Computed values

Ra2GeO4 (I4/mmm), (001) surface, 6.7 Å film by PBEsol → computed band gap 1.82 eV
OsRuTa6 (P4/mmm, tetragonal) by PBEsol (remark: doubtful: two programs disagree under PBEsol) → extinction coefficient at 589 nm 3.234, extinction coefficient at 193 nm 2.946